crystal; symmetry; functional; cell volume per atom [Å^3/atom]
Rh2CuInB; P4/mmm, no. 123; r²SCAN; 13.5